- metathesis reaction HfCl<sub>4</sub> + AlI<sub>3</sub> → HfCl<sub>3</sub>I + AlClI<sub>2</sub> in the gas phase: collision-limit rate theory on ωB97M-V//ωB97X-D3(BJ) (remark: not checked against measurements; no saddle was found, and the real rate may be far lower) log₁₀ of an upper limit to the reaction efficiency per collision at 100 °C in the high-pressure limit -0.2, log₁₀ of an upper limit to the reaction efficiency per collision at 200 °C in the high-pressure limit -0.2, log₁₀ of an upper limit to the reaction efficiency per collision at 300 °C in the high-pressure limit -0.1, log₁₀ of an upper limit to the reaction efficiency per collision at 400 °C in the high-pressure limit -0.1
- the gas-phase ligand exchange HfCl4 + Al(CH3)3 → Hf(CH3)Cl3 + Al(CH3)2Cl: collision-limit rate theory on ωB97M-V//ωB97X-D3(BJ) (remark: not checked against measurements; no saddle was found, and the real rate may be far lower) log₁₀ of an upper limit to the reaction efficiency per collision at 100 °C in the high-pressure limit -0.5, log₁₀ of an upper limit to the reaction efficiency per collision at 200 °C in the high-pressure limit -0.3, log₁₀ of an upper limit to the reaction efficiency per collision at 300 °C in the high-pressure limit -0.2, log₁₀ of an upper limit to the reaction efficiency per collision at 400 °C in the high-pressure limit -0.1
- metathesis reaction YCl<sub>3</sub> + Si<sub>2</sub>H<sub>6</sub> → YHCl<sub>2</sub> + SiH<sub>3</sub>SiH<sub>2</sub>Cl in the gas phase: collision-limit rate theory on ωB97M-V//ωB97X-D3(BJ) (remark: not checked against measurements; no saddle was found, and the real rate may be far lower) log₁₀ of an upper limit to the reaction efficiency per collision at 100 °C in the high-pressure limit -18.5, log₁₀ of an upper limit to the reaction efficiency per collision at 200 °C in the high-pressure limit -14.2, log₁₀ of an upper limit to the reaction efficiency per collision at 300 °C in the high-pressure limit -11.4, log₁₀ of an upper limit to the reaction efficiency per collision at 400 °C in the high-pressure limit -9.5
- the gas-phase protolysis IrCl(CO)3 + HCOOH → Ir(HCOO)(CO)3 + HCl: collision-limit rate theory on ωB97M-V//ωB97X-D3(BJ) (remark: this method missed its lab check on rates; no saddle was found, and the real rate may be far lower; a second search found a slower path, over a saddle) log₁₀ of an upper limit to the reaction efficiency per collision at 100 °C in the high-pressure limit -7.3, log₁₀ of an upper limit to the reaction efficiency per collision at 200 °C in the high-pressure limit -6.0, log₁₀ of an upper limit to the reaction efficiency per collision at 300 °C in the high-pressure limit -5.2, log₁₀ of an upper limit to the reaction efficiency per collision at 400 °C in the high-pressure limit -4.6
- gas-phase protolysis Ni(tmeda)Cl2 + N2H4 → Ni(NH2NH)(tmeda)Cl + HCl, tmeda: tetramethylethylenediamine: collision-limit rate theory on ωB97M-V//ωB97X-D3(BJ) (remark: this method missed its lab check on rates; no saddle was found, and the real rate may be far lower; a ground state's spin is unsure) log₁₀ of an upper limit to the reaction efficiency per collision at 100 °C in the high-pressure limit -20.0, log₁₀ of an upper limit to the reaction efficiency per collision at 200 °C in the high-pressure limit -15.9, log₁₀ of an upper limit to the reaction efficiency per collision at 300 °C in the high-pressure limit -13.3, log₁₀ of an upper limit to the reaction efficiency per collision at 400 °C in the high-pressure limit -11.4
- the gas-phase protolysis ScCl3 + CH3CH(CH3)OH → Sc(CH3CH(CH3)O)Cl2 + HCl: collision-limit rate theory on ωB97M-V//ωB97X-D3(BJ) (remark: this method missed its lab check on rates; no saddle was found, and the real rate may be far lower; the pair may be trapped as a complex) log₁₀ of an upper limit to the reaction efficiency per collision at 100 °C in the high-pressure limit -1.8, log₁₀ of an upper limit to the reaction efficiency per collision at 200 °C in the high-pressure limit -1.7, log₁₀ of an upper limit to the reaction efficiency per collision at 300 °C in the high-pressure limit -1.6, log₁₀ of an upper limit to the reaction efficiency per collision at 400 °C in the high-pressure limit -1.5
- gas-phase reaction Ru(cyclo[CHCHCHCHN])(EtCp) + SiF(OSiH3)3 → Ru(EtCp)F + Si(OSiH3)3(cyclo[NCHCHCHCH]), second reactant: a molecular model of a fluoride; surface modeled: silica: collision-limit rate theory on ωB97M-V//ωB97X-D3(BJ) (remark: not checked against measurements; no saddle was found, and the real rate may be far lower) log₁₀ of an upper limit to the reaction efficiency per collision at 100 °C in the high-pressure limit -31.3, log₁₀ of an upper limit to the reaction efficiency per collision at 200 °C in the high-pressure limit -24.4, log₁₀ of an upper limit to the reaction efficiency per collision at 300 °C in the high-pressure limit -19.9, log₁₀ of an upper limit to the reaction efficiency per collision at 400 °C in the high-pressure limit -16.8
- gas-phase ligand exchange Al(CH3CH(CH3)O)(CH3)2 + AlH3 → AlH(CH3CH(CH3)O)(CH3) + AlH2(CH3): collision-limit rate theory on ωB97M-V//ωB97X-D3(BJ) (remark: not checked against measurements; no saddle was found, and the real rate may be far lower; the pair may be trapped as a complex) log₁₀ of an upper limit to the reaction efficiency per collision at 100 °C in the high-pressure limit -0.1, log₁₀ of an upper limit to the reaction efficiency per collision at 200 °C in the high-pressure limit -0.1, log₁₀ of an upper limit to the reaction efficiency per collision at 300 °C in the high-pressure limit -0.1, log₁₀ of an upper limit to the reaction efficiency per collision at 400 °C in the high-pressure limit -0.1